Calculated properties

At the HSE06 level, Pb$_{\mathrm{Bi}}$ in Bi$_{12}$SiO$_{20}$ in I23 shows an E(1+/1-) - E$_{VBM}$ of 0.88 eV and an E$_{CBM}$ - E(1+/1-) of 2.73 eV.

According to r2SCAN, a (101)-oriented surface of Al$_8$Cu$_4$U in I4/mmm (Al termination above UCu$_2$Al$_2$) has a work function of 4.03 eV.

According to HSE06, a (001)-oriented surface of ordered CdTe$_{0.25}$Se$_{0.75}$ in Pmm2 (a half layer of Cd termination above 2 Se, from the bulk band edges) has an EA of 4.39 eV.

According to r2SCAN+rVV10, a (0001)-oriented surface of AlNa$_3$K$_6$Sb$_4$ in P6$_3$/mmc (a half layer of K termination above Na$_3$AlSb$_3$, from the bulk band edges) has an EA of 1.48 eV.

At the r2SCAN+rVV10 level, the (001) surface of MnF5 in P21 (ending in half a plane of F over F, Mn, half a plane of F and F) (remark: The electron affinity lies outside the usual range, so it may be wrong) shows a vertical relaxation of surface fluorine (negative towards the centre of the slab) of -0.01 Å.

At the r2SCAN level, a nearest-neighbor N$_{\mathrm{O}}$–Sc$_{\mathrm{Zr}}$ pair in monoclinic ZrO$_2$ (remark: the host may rearrange around N_O(+3)) shows a pairing energy (isolated defects minus complex) for (N$_{\mathrm{O}}$–Sc$_{\mathrm{Zr}}$) (q = +2) formed from N$_{\mathrm{O}}$ (q = +3) + Sc$_{\mathrm{Zr}}$ (q = -1) of 1.19 eV.

According to HSE06, a (100)-oriented surface of ordered CdSnSb$_{0.5}$P$_{1.5}$ in C2 (a half layer of SbP termination above Sn, from the bulk band edges) has an ionisation energy of 5.28 eV.

At the HSE06 level, a (110)-oriented surface of cubic MnK$_2$F$_6$ (2 F termination above K$_2$MnF$_2$, from the bulk band edges) shows an EA of 4.53 eV.